DFT results

| formula | symmetry | method | result |
|---|---|---|---|
| InBe$_{8}$Mg$_{7}$S$_{16}$ | P1 | r²SCANh | theoretical E$_{gap}$ with SO coupling 1.47 eV; crystal density 2.46 g cm⁻³; ΔE vs. competing phases 100 meV/atom |
| Bi2O2Te | I4/mmm | r²SCAN+D4 | magnetization M 0.0 Bohr magnetons per atom |